Q: What does PBEsol give for PbCd3Te4 [R3m]?
A: The direction-averaged hole mass m_h (harmonic mean) is 0.543 m_e.

Q: What does PBEsol give for chalcopyrite MgGeP2?
A: The direction-averaged hole mass m_h (harmonic mean) is 0.267 m_e.

Q: What does r²SCAN give for Ge2Y2Te5 [P-3m1]?
A: The direction-averaged hole mass m_h (harmonic mean) is 0.591 m_e.

Q: What does PBEsol give for Lu2MnGeTe5 [P3m1] (remark: doubtful: the gap is so narrow that the bands may be inverted)?
A: The direction-averaged hole mass m_h (harmonic mean) is 0.423 m_e.